Computed values

Crystal & Symmetry & System & Method & Remark & ΔE$_B$(Sr 3d) relative to Sr_La (q = -1) [eV] & Initial-state term of ΔE$_B$(Sr 3d) (reference: Sr on the La site, defect charge -1) [eV] & Final-state relaxation contribution to the Sr 3d BE shift (reference: Sr on the La sublattice at charge -1) [eV] \\
\hline
rhombohedral lanthanum aluminate & R-3c, no. 167 & complex of a Mg-on-Al substitution and a Sr-on-La substitution (Mg$_{Al}$–Sr$_{La}$), charge 0, atom: Sr with 12 O at 2.58 to 2.89 Å and 2 Al at 3.24 to 3.25 Å, part of the defect & r2SCAN ΔSCF & such values missed their lab check, which had only other elements & 0.42 & 0.41 & 0.01 \\